Calculated properties

Task: estimate the PBE0@PBE result for a freestanding sheet of MoO₂.
Answer: valence band maximum below the vacuum level 7.32 eV

Task: estimate the DFT (PBE) result for a freestanding sheet of ZrSSe.
Answer: valence band maximum below the vacuum level 5.86 eV

Task: estimate the DFT-LDA result for a sheet of PbO.
Answer: valence band maximum below the vacuum level 4.85 eV

Task: estimate the HSE06@PBE result for a sheet of GeBi2Te4 (+0.8% biaxial strain in its plane) (remark: doubtful).
Answer: valence band maximum below the vacuum level 5.47 eV

Q: What does PW91 give for a freestanding sheet of VReSe₂S₂ (uniaxial strain of -0.5% in the sheet plane, transverse to the shortest primitive vector) (remark: doubtful)?
A: The valence band maximum below the vacuum level is 5.30 eV.

Task: estimate the PBE+D3(BJ) result for a sheet of As2S3.
Answer: valence band maximum below the vacuum level 5.58 eV

Task: estimate the DFT (r2SCAN) result for a freestanding sheet of BiTeCl.
Answer: valence band maximum below the vacuum level 6.30 eV

Task: estimate the DFT (PBE) result for a freestanding sheet of GaSe.
Answer: valence band maximum below the vacuum level 5.81 eV